rock-salt MgO, Mg-site Rh, net spin moment: 0 μB for charge +1, 1 μB for charge 0 by HISS (remark: such values missed their lab check) → 0 K emission peak width (FWHM) for capture of a CBM electron by the +1 charge state 0.88 eV, PL FWHM (0 K, hole capture, initial charge 0) 0.78 eV
Dy2O3 (Ia-3, cubic), Dy-site Rh, 8a site, CN = 6 (O), d_avg = 2.28 Å by r2SCAN with HSE06 band edges (remark: less sure for a partly filled d or f shell; the host's gap may be too narrow) → double donor level (+2/+1) above Ev 1.26 eV, double donor level (+2/+1) below Ec 4.20 eV, donor level (+1/0) above Ev 1.97 eV, donor level (+1/0) below Ec 3.48 eV, acceptor level (0/-1) above Ev 3.85 eV, acceptor level (0/-1) below Ec 1.60 eV
aqueous-phase hydrolysis of the Si-C linkage by H3O⁺ in the Si(CH3)(OH)2-CH3 cluster representing a low-κ organosilicate dielectric, with 3 extra water molecules treated explicitly, 1 mol L⁻¹ etchant, via a dissociative pathway by r2SCAN-D4/SMD//B3LYP-D4 (remark: this method missed its lab check; probably too high, as the hydronium must stay beside the bond) → free energy of activation ΔG_act (25 °C, max. rise from reactants or any prior minimum) 144.8 kJ/mol, log10 of the Eyring rate constant per bond (s⁻¹) at 25 °C and 1 M etchant -12.6
sinoite (Si2N2O), Si-site Sb, M_tot = 1 μ_B at q = -2, M_tot = 0 μ_B at q = -3, metastable state at q = -3 by HISS (remark: one charge is never the lowest (negative U); the same atoms are lower as another defect; such values missed their lab check) → structural relaxation energy of the q = -2 state from the atomic positions of the q = -3 state 1.38 eV, Huang–Rhys factor S for relaxation in charge state -2 from the geometry of charge state -3 34, effective vibrational quantum ħΩ at charge -2 along the generalized coordinate Q between charge states -2 and -3 35 meV, structural relaxation energy of the q = -3 state from the atomic positions of the q = -2 state 1.46 eV, Huang–Rhys factor S for relaxation in charge state -3 from the geometry of charge state -2 39, effective vibrational quantum ħΩ at charge -3 along the generalized coordinate Q between charge states -2 and -3 33 meV
gas-phase ligand exchange Rh(EtCp)(chd) + AlCl3 → Rh(chd)Cl + Al(EtCp)Cl2, chd: 1,3-cyclohexadiene by transition-state theory with Eckart tunneling on ωB97M-V//ωB97X-D3(BJ) (remark: not checked against measurements; in ωB97M-V at 300 °C it's limited by the products' separation, so only an upper bound; overstated, as the saddle lies below the reactants) → log10 per-collision reaction probability (HPL, 100 °C) -18.0, log10 per-collision reaction probability (HPL, 200 °C) -13.9, log10 per-collision reaction probability (HPL, 300 °C) -11.3, log10 per-collision reaction probability (HPL, 400 °C) -9.5
PtAl2 (Fm-3m, cubic), Pt-site vanadium, chemical-potential range limited by precipitation of the pure elements or by vacancies forming spontaneously, without other compounds as competing phases by PBEsol on r2SCAN geometries (remark: not checked against measurements) → solution energy of V under Pt-rich conditions, relative to bulk V 4.62 eV, solution energy of V under Al-rich conditions, relative to bulk V 2.02 eV
interphase-boundary diffusion of Ti along coincidence-matched Mo(110)/Ta-terminated WC-prototype TaN(0001), 15:14 lattice match, 0.4° rotation, strains of 1.4% and -0.7% in TaN by r2SCAN (remark: this method missed its lab check; an idealized interface) → excess energy of Ti on a substitutional site over the most favorable Ti configuration there 0.00 eV, relative energy of the substitutional Ti–vacancy pair on Mo sites, referenced to the most stable Ti state there 2.95 eV
freestanding (011)-oriented HfO2 thin film 8 cation layers thick, cut from the ferroelectric orthorhombic Pca2_1 phase, 1×2 slab, polar c axis, OH⁻ and H⁺ adsorbed on the positive and negative faces respectively, 3 of each per 74 Å² cell by r2SCAN+rVV10 (remark: not checked against measurements; it may have no barrier to the lower form; sensitive to the arrangement of H; only metastable; the k-mesh can miss a band edge) → ionisation potential at the negatively polarised face 6.52 eV, E_vac − E_CBM at the positive polar face 2.34 eV, electron affinity of the negative polar surface 2.17 eV, computed band-gap energy (counting any surface states) 4.34 eV